Computed values

At the DFT (LDA) level, neutral v_Ge (site 1 of 2) in trigonal Si3CGe2 (space group P3m1, #156) (simulation box of 24 atoms) shows a density of states within about 0.4 eV of the Fermi level of 0.241 states/eV per atom.
At the rev-vdW-DF2 level, a neutral B interstitial in 2H-NbS2 (space group P63/mmc) (24-atom cell) shows a largest shift of a host atom of 1.055 Å.
According to PET-OMat-S (machine-learned potential), the (100) surface plane of monoclinic Ag2Ni5 (space group C2/m, #12) (15.3-Å-thick slab) has a surface energy of 1.64 J/m².
According to DFT-r2SCAN, a nanosheet of PtZrSn2Te2S2Se4 (remark: doubtful) has an ionization energy of 5.46 eV.
At the DFT-r2SCAN level, the (100) surface plane of tetragonal FeLaSi (space group P4/nmm, #129) (12.1-Å-thick slab) (remark: doubtful: it includes the strain energy of another functional's geometry) shows a surface energy of 1.45 J/m².
At the DFT-r2SCAN level, the (001) surface plane of AlMoB MAB phase (7.7-Å-thick slab) shows a mean distance to the nearest neighbour of 2.147 Å, a distance between the film's outermost nuclei of 6.358 Å and a shortest distance between two atoms of 1.745 Å.
At the DFT-PBE level, Sc3InN (space group P4/mmm) (under -0.5% of biaxial strain in the (001) plane) shows a lattice constant a of 4.448 Å and a lattice constant c of 4.487 Å.
According to DFT-PBE, trigonal ordered In0.25Al0.75P (space group P3m1, #156) has a lattice constant a of 3.961 Å and a lattice constant c of 13.04 Å.
According to DFT-PBEsol, the (110) surface plane of tetragonal NbTiCN (space group P4/mmm, #123) (8.8-Å-thick slab) has a density of states within about 0.2 eV of the Fermi level of 0.409 states/eV per atom.
At the DFT-PBE level, a neutral Ba interstitial in rock-salt BaS (space group Fm-3m) (32-atom cell) shows a largest shift of a host atom of 0.475 Å.
At the DFT-PBE level, the (10-11) surface plane of trigonal Cd2BaSb2 (space group P-3m1, #164) (11.2-Å-thick slab) shows a mean distance to the nearest neighbour of 2.985 Å, a distance between the film's outermost nuclei of 8.240 Å and a shortest distance between two atoms of 2.799 Å.
At the DFT-PBE level, Ge_Sb in orthorhombic LiZnSb (lithium zinc antimonide) (space group Pmmn, #59) (+0.5% equibiaxial strain parallel to (100), Ge doping level 25%) shows a density of states within about 0.4 eV of the Fermi level of 0.209 states/eV per atom.